Calculated properties

According to ωB97M-V/SMD//B3LYP-D4, the second intermediate along the reaction coordinate for Ta–O cleavage by HF₂⁻ in water (Ta₂O₅ modeled as a TaO(OH)₂-OTaO(OH)₂ cluster) (2 further explicit waters, etchant at 1 mol/L, a path on which the metal first binds the new group; at this point: with the bond whole and a new group other than water on the metal) has a Ta(central)–O(leaving) Wiberg index of 1, a net atomic charge of the tantalum centre from intrinsic atomic orbitals of 2.04 e and a leaving O atom charge (IAO) of -0.82 e.
At the rev-vdW-DF2 level, the reaction Al(CH3)3Cl* → Al(CH3)2Cl* + CH3* on Al-terminated NiAl(100) (remark: this method puts whole depositions too far uphill; a bond is so stretched that an adsorbate may be little more than its pieces) shows a ΔE of reaction with adsorbates at infinite separation of -0.78 eV.